Computed values

formula  case  functional  remark  result
η′-Cu₆Sn₅ (110)/B2 VTc (100) stack  -  r2SCAN+rVV10  -  work of separation 3.63 J/m²; shortest distance across 2.53 Å; contact potential 0.51 eV
In in place of Si at the interface of PtSi(110) on Si(111)  1.3×10¹⁴ per cm²  r2SCAN  an idealized interface; this method failed its lab check  energy relative to the main interface site (in place of Si, in the interior of Si) 2.01 eV; energy relative to the main interface site (in place of Si, in the sixth atomic layer of Si) 1.92 eV; energy relative to the main interface site (in place of Si, in the third atomic layer of Si) 1.65 eV; energy relative to the main interface site (in place of Si, in the first atomic layer of Si) 1.01 eV; energy relative to the main interface site (in place of Si, in the first atomic layer of PtSi) 0.00 eV; energy relative to the main interface site (in place of Si, in the third atomic layer of PtSi) 0.72 eV
γ-Bi₂MoO₆ (100)/tetragonal AlGaAs₂ (112) [zincblende (110)] stack  -  r2SCAN+rVV10  -  work of separation 1.14 J/m²; shortest distance across 1.79 Å; interface dipole -0.41 eV
tetragonal CuAlS₂ (110) on tetragonal Si₃Ge (112) [diamond structure (110)]  -  r2SCAN+rVV10 with dielectric-dependent hybrid r2SCAN band edges  not checked against measurements  valence offset (film less substrate) -1.55 eV; conduction offset (film less substrate) 1.08 eV
tetragonal InGaSb₂ (001) [zincblende (100)] on tetragonal BaTiO₃ (100)  -  r2SCAN+rVV10 with HSE06 band edges  -  valence offset (film less substrate) 3.55 eV; conduction offset (film less substrate) 0.38 eV
C49-structured ZrSi₂ (001) with an Al₃Sc (111) overlayer  -  r2SCAN+rVV10  -  work of separation 2.27 J/m²; work of adhesion (at most twice the metal's surface energy) 2.27 J/m²; contact angle 59 degrees; spacing 2.16 Å
rhombohedral CuAlO₂ (01-12)/orthorhombic GeSe (100) stack  -  r2SCAN+rVV10  -  work of separation 0.56 J/m²; shortest distance across 2.73 Å; interface dipole 0.03 eV
In₀.₆₂₅Ga₀.₃₇₅As₀.₂₅P₀.₇₅/In₀.₆₈₇₅Ga₀.₃₁₂₅As₀.₆₈₇₅P₀.₃₁₂₅ heterojunction on a (001) InP substrate  -  HSE06+SOC  -  electron barrier from the first layer into the second -0.239 eV; hole barrier from the first layer into the second -0.109 eV; calculated first layer's gap 1.140 eV; calculated second layer's gap 0.792 eV
hexagonal Nb₂AlC (0001)/fluorite CaF₂ (110) stack  -  r2SCAN+rVV10  -  shortest distance across 2.26 Å; interface dipole 2.64 eV
F-43m CdSe(100) on Pnma Sb2Se3(100)  -  r2SCAN+rVV10 with HSE06 band edges  -  valence offset (film less substrate) 0.26 eV; conduction offset (film less substrate) 0.31 eV
crystalline Ru₃Ir on top of a-Al₂O₃, with 4.5 O/nm² at the interface  -  r2SCAN  a learned potential made the glass; this method failed its lab check  effective work function 5.784 eV
interfacial Pd_Co in CoSi₂(001)/Si₀.₅Ge₀.₅(001)  areal density 1.62 × 10¹⁴ cm⁻²  r2SCAN  the contact is strongly strained; an idealized interface; this method failed its lab check  energy relative to the main interface site (in place of Si, in the interior of Si0.5Ge0.5) 1.82 eV; energy relative to the main interface site (in place of Ge, in the interior of Si0.5Ge0.5) 1.75 eV; energy relative to the main interface site (as an interstitial, in the interface) 0.16 eV; energy relative to the main interface site (in place of Co, in the third atomic layer of CoSi2) 0.00 eV; energy relative to the main interface site (in place of Co, in the interior of CoSi2) -0.22 eV